{"compound": "tetragonal Ir2Ni", "space_group": "I4/mmm, tetragonal", "method": "PBEsol", "density of states N(E) averaged over approximately E_F ± 0.4 eV [states/eV per atom]": 1.277}
{"compound": "zincblende HgSe", "system": "Cu-on-Hg substitution (Cu_{Hg}), 1 of 16 replaced", "method": "OFR2", "ΔE_sub [eV]": 0.3}